Computed values

crystal  case  functional  remark  result
bare tungsten(110)  reaction Hthd → thd* + H* (by O-H scission; Hthd = 2,2,6,6-tetramethyl-3,5-heptanedione (enol)), 1.48 nm² surface unit cell  optB88-vdW//r²SCAN+rVV10  r2SCAN+rVV10 missed its lab check on barriers  E_TS − E_IS, with the adsorbed state as initial state (IS) 0.93 eV; E_TS relative to the separated reactants -1.71 eV
substitutional P on the Te site in freestanding 2H-MoTe2 monolayer  -  HSE06  such values missed their lab check  charge-state transition level (0/-) referenced to the VBM 0.67 eV; charge-state transition level (0/-) under the CBM 0.90 eV; absolute (0/-1) transition level (vacuum level = 0) -4.54 eV
CO surface species on a NbSi2(10-12) slab with silicon termination  -  RPBE//rev-vdW-DF2  the same calculation in rev-vdW-DF2 missed its lab check on binding energies  adsorption Gibbs free energy ΔG_ads(T, p) at T = 200 °C and p = 10 Pa, harmonic approximation 0.12 eV; adsorption Gibbs free energy ΔG_ads(T, p) at T = 300 °C and p = 10 Pa, harmonic approximation 0.34 eV; adsorption Gibbs free energy ΔG_ads(T, p) at T = 400 °C and p = 10 Pa, harmonic approximation 0.57 eV
F-terminated amorphous Al2O3 (7.2 F nm⁻²)  surface F atom (bonded to Al; accepting an H bond from O; 0.4 Å above the adsorbate-free surface's top heavy atom) beside intact adsorbed H2O, coverage 0.90 × 10¹⁴ cm⁻²  PBEsol ΔSCF on r²SCAN+rVV10 geometries  its lab check passed, but had no case like this; one small patch, and a learned potential made the glass; the surface is metastable, as it has a lower form; a bond of the surface opens  F 1s XPS peak position on a binding-energy scale zeroed at the adsorbate-free surface's vacuum level and calibrated with one measured line 691.61 eV
2,2,6,6-tetramethyl-3,5-heptanedione (enol) adsorbed on Si0.5Ge0.5(100)-(2×1), with one H on each dimer atom  intact molecule, surface coverage 0.41 nm^-2  r²SCAN+rVV10  one random arrangement of the alloy; at best metastable, as a reacted form is lower in r2SCAN+rVV10  adsorption-induced deformation energy of the surface 0.01 eV; adsorbate deformation energy 0.00 eV; interaction energy of the deformed adsorbate and surface -0.53 eV; nonlocal vdW term of the adsorption energy -0.43 eV
amorphous Ga-Zn oxide (Ga:Zn = 1:2)  O vacancy holding one H (charge 0; as H on metal; the missing O was bonded to 1 Ga and 3 Zn; nearest metals Ga at 2.0 Å, Zn at 2.0 Å, Zn at 2.3 Å, Zn at 2.6 Å and Ga at 3.5 Å)  LAK on r²SCAN geometries  not checked against measurements; a learned potential made the glass; this form is never the stable one in HSE06  rms width of the whole ESR spectrum from In, Ga and H hyperfine coupling 131.1 mT; second-moment width √M_2 of the full In, Ga and H ESR hyperfine envelope omitting the nucleus with the largest share of M_2 2.0 mT; participation ratio (PR) of the spin density as a fraction of a roughly 160-atom cell 0.027
subsurface fluorine occupying an interstitial position in Si-terminated tetragonal MoSi2(112)  1.2 F atoms/nm², lowest-energy site 2.15–4.3 Å below the surface  rev-vdW-DF2  this method missed its lab check on pure metals  energy change on inserting one F atom into the solid from gaseous HF with evolution of ½ H2 gas (negative if energy is released) 4.17 eV; energy relative to the adsorbed state F* 5.93 eV
H-covered Ge(001)-2×1  reaction H* + H* → H2(g) (recombinative desorption; both atoms leave one Ge atom) with both atoms from the first of two neighbouring top atoms that aren't dimerised (GeH-H and GeH-H), 2.56 nm² cell  HSE06-D3(BJ)//r²SCAN+rVV10  not checked against measurements; includes a rearrangement after desorption  desorption energy of the gas-phase product -0.05 eV
a-Si3N4 with 4.3 NH2/nm² and 4.3 NH/nm²  reaction N-H* + MoCp2H2 → N-MoH2(C5H5)* + CpH (MoCp2H2 = bis(cyclopentadienyl)dihydridomolybdenum) at a full inhibitor layer of acetylacetone (enol) (bound by Hacac + NH2* → C5H7O2* + NH3; 3.4 per nm²), less one molecule per cell,, lateral cell area 1.16 nm², under 10 Pa of gas  transition-state theory on rev-vdW-DF2//r²SCAN+rVV10  not checked against measurements; a spectator ligand has slipped on or left its metal; its edge-sharing tetrahedra may be unusually reactive; one patch of a glass that a learned potential made; the slab has a lower form; with estimated vibrations  log₁₀ of the net reaction rate per surface site (s⁻¹) at 150 °C, side reactions ignored -32.1; log₁₀ of the net reaction rate per surface site (s⁻¹) at 250 °C, side reactions ignored -26.3; log₁₀ of the net reaction rate per surface site (s⁻¹) at 350 °C, side reactions ignored -22.3
clean Si(111)-2×2 with adatoms  band of the Si-H stretch of SiH bonded to four Si (one mode per cell) at the reacting site after the step SnH4(g) → SnH3* + H* (at an adatom and the nearest rest atom (bare Si and bare Si)), 1.5 nm² supercell  rev-vdW-DF2  the product may have lower forms  ν̃_harm 2042 cm⁻¹
gas-phase dissociative electron attachment e⁻ + n-C4F9 → CF3CF2CF2CF + F⁻  parent molecule: nonafluorobutyl radical  ωB97M-V//ωB97X-D3(BJ)  not checked against measurements  thermochemical reaction threshold ΔE(0 K) 1.35 eV
a 6-atom Mo cluster on Mo(110)  lowest form found, unreacted with the surface  r²SCAN+rVV10  this method missed its lab check  energy gain per atom on clustering of isolated adatoms (positive if clustering is favourable) 0.48 eV; detachment energy of one atom to an isolated adatom 0.91 eV; energy per atom relative to the bulk metal 0.65 eV; binding energy per atom relative to free atoms (positive = bound) 5.33 eV; E_frag (4 + 2 atoms, fragments adsorbed) 0.88 eV; E_frag (3 + 3 atoms, fragments adsorbed) 1.28 eV